Crystal, Space group, Case, Theory, Result
vacancy-ordered double perovskite Rb2TiCl6, -, "(111) surface, slab thickness = 17.7 Å", DFT-LDA, calculated smallest valence-to-conduction band gap at the same k-point 2.125 eV
MgSn2O3, P21/m, -, DFT (PBE), calculated largest eigenvalue gap in the neighborhood of the Fermi level 1.204 eV; calculated energy gap between occupied and unoccupied states 1.204 eV
La4BiSb3, Pm-3m, "neutral V_La center (next to 6 Sb), 32 atoms per supercell", PBEsol+D3, calculated largest eigenvalue gap in the neighborhood of the Fermi level 0.252 eV; calculated energy gap between occupied and unoccupied states 0.000 eV
GeSc2SeTe3, Imm2, "(010) surface, 8.8 Å film", rev-vdW-DF2, electron affinity 4.29 eV